Q: What does r2SCAN+D3(BJ) give for a neutral Bi-site vacancy in CdBiS2Cl (space group C2/m, #12) (30-site supercell)?
A: The total spin moment per cell is 3 μB and the largest local spin magnetic moment μ_spin is 0.798 μB.

Q: What does LDA give for a neutral Ta-site vacancy in HfTaFe4 (space group F-43m, #216) (24-site supercell) (remark: doubtful)?
A: The total spin moment per cell is 24.84 μB.

Q: What does r2SCAN give for Ni substituting for Ga (4-fold site) in β-Ga2O3 (space group C2/m) (1 in 12)?
A: The total spin moment per cell is 3 μB and the largest local spin magnetic moment μ_spin is 1.938 μB.

Task: estimate the HSE06 result for a vanadium-on-W substitution in Al2WO6 (space group P4_2/mnm, #136) (site fraction 1/4) (remark: doubtful).
Answer: total spin moment per cell 0.999 μB

Task: estimate the rSCAN result for a neutral Sn vacancy (site 2 of 3) in SnGe (space group P-6m2) (36-atom cell) (remark: doubtful: the moment doesn't fit the electron count, so bands are partly filled on this k-mesh).
Answer: total spin moment per cell 0.743 μB and largest local spin magnetic moment μ_spin 0.141 μB

Task: estimate the PBEsol+SOC result for neutral N on the Ga site (site 1 of 3) in Ga3SiCN3 (space group Pm, #6) (32-site supercell).
Answer: total spin moment per cell 2 μB, largest local spin magnetic moment μ_spin 0.717 μB and max. abs. orbital moment on a single atom 0.000 μB

Task: estimate the PBEsol result for a neutral Cs interstitial in CsB3H3 (space group Fm-3m) (28-atom cell) (remark: doubtful).
Answer: total spin moment per cell 0.332 μB and largest local spin magnetic moment μ_spin 0.016 μB

Task: estimate the r2SCAN+D3(BJ)-ATM result for an As-on-Se substitution (site 3 of 3) in Cd5ZnS3Se3 (space group R3, #146) (site fraction 1/12).
Answer: total spin moment per cell 0.999 μB and largest local spin magnetic moment μ_spin 0.278 μB

Task: estimate the TM result for a neutral Si-site vacancy (site 4 of 8) in SnGe5Si8 (space group Cm, #8) (42-site supercell) (remark: doubtful: the moment doesn't fit the electron count, so bands are partly filled on this k-mesh).
Answer: total spin moment per cell 0.513 μB and largest local spin magnetic moment μ_spin 0.131 μB

Task: estimate the r2SCAN result for P substituting for O (site 2 of 3) in LaBiAl2O6 (space group Imm2) (4.17% P).
Answer: total spin moment per cell 1 μB and largest local spin magnetic moment μ_spin 0.261 μB

Q: What does BLYP give for a neutral Al-site vacancy in HAlSO5 (space group C2/c, #15) (32-site supercell)?
A: The total spin moment per cell is 2.998 μB and the largest local spin magnetic moment μ_spin is 0.566 μB.

Q: What does LDA+U give for Cu substituting for Mg in LiNbO3-type MgTiO3 (space group R3c) (1 in 8)?
A: The total spin moment per cell is 1 μB and the largest local spin magnetic moment μ_spin is 0.670 μB.